DFT results

Within r²SCAN+rVV10, an unsupported ultrathin film of rutile-phase SnO₂ (P42/mnm) consisting of 4 cation planes parallel to (110) (2 by 1 cell, each surface having taken up 2 HF for every 43 Å²) (remark: not checked against measurements) is found to have a tensile (+) or compressive (−) surface stress along the cell's 6.40 Å axis of 0.36 N/m, a diagonal component of the surface stress tensor perpendicular to the 6.40 Å lattice vector (tension taken as positive) of 1.77 N/m and an abs. shear surface stress (along the 6.40 Å cell axis) of 0.00 N/m.